Compound, System, Functional, Remark, Result
"In(OH)2(H2O)-PH2 + H2O2 reaction in water (In–P bond oxidation, cluster model of InP)", "1 M etchant, +3 explicit H2O, multi-step oxidation", DLPNO-CCSD(T)/CBS//B3LYP-D4 plus ωB97M-V/SMD solvation, this method missed its lab check; includes the metal's uptake of water; the metal may hold too few waters, "ΔG_rel of the first intermediate vs. separated reactants, oxidant dissociated, bond still intact, metal without any new group except water, 25 °C -325.6 kJ/mol; Gibbs free energy of TS2 (In–O bond formation) relative to the separated reactants at 25 °C -307.6 kJ/mol; Gibbs energy of the second intermediate relative to the separated reactants (with the bond whole and a new group other than water on the metal after the oxidant has split, 25 °C) -326.2 kJ/mol; Gibbs free energy at 25 °C of the 3rd activated complex (In-O bond making plus 2 hydrogen transfers) minus that of the isolated reactants -280.3 kJ/mol"
association complex formed by PtH3F3 and BH3 in the gas phase before they exchange ligands to yield PtH4F2 and BH2F, triplet spin state, ωB97X-D3(BJ), -, B-F internuclear distance for the bond formed in going from reactants to products 1.38 Å; Mayer bond order (MBO) of the B–F bond created during the reaction 0.91
interstitial H near the interface of pseudomorphic Si on Si0.75Ge0.25(001), "4.1 Å from interface 1 inside Si0.75Ge0.25, charge-dependent bonding: 2 Si at +1, 1 Si at -1", DFT-r2SCAN, one site in one model; shallow levels aren't counted, stable charge state at the VBM of Si0.75Ge0.25 1 e; stable charge state for the Fermi level at the Si0.75Ge0.25 conduction band minimum -1 e
ZrCl4 adsorbed on the bare a-Al2O3 surface (a = amorphous), "adsorbed as the whole molecule, 0.90 per square nanometre", r2SCAN+rVV10, "not checked against measurements; one small patch, and a learned potential made the glass; at best metastable, as a reacted form is lower in r2SCAN+rVV10", "energy of adsorption, negative when adsorption is favorable -3.10 eV"